| Compound | Space group | Case | Functional | Result |
|---|---|---|---|---|
| CrGeO₄ | I4₁md, no. 109 | (110) surface, 8.8-Å-thick slab | r2SCAN meta-GGA | average nearest-neighbor distance 1.826 angstrom; distance between the top and bottom atomic planes of the slab 8.501 angstrom; min. internuclear distance 1.746 angstrom |
| Hg₃S₂Se | P3m1, no. 156 | - | Stillinger-Weber (force field) | compression modulus 62 GPa |
| YNbSi | I4/mmm, no. 139 | - | PET-OMat-S (machine-learned potential) | frequency of the lowest Γ-point optical mode (negative values denote imaginary frequencies) 122.4 cm-1 |
| Ba₂HfMoO₆ | Fm3̄m, no. 225 | - | PBEsol+DMFT | maximum PM-phase persistent d-shell moment 1.680 Bohr magnetons; largest instantaneous d-shell magnetic moment 2.117 Bohr magnetons |